Computed values

## hexagonal SrNb6Sn6 [#191], neutral niobium-site vacancy, 26-atom supercell
DFT-LDA results
density of states within about 0.4 eV of the Fermi energy: 0.726 states/eV per atom

## Pd3Pt2NiGe3 [Pm], Si substituting for Pt (4-fold site), 1 in 8
DFT (PBEsol) results
energy of substitution: 2.01 eV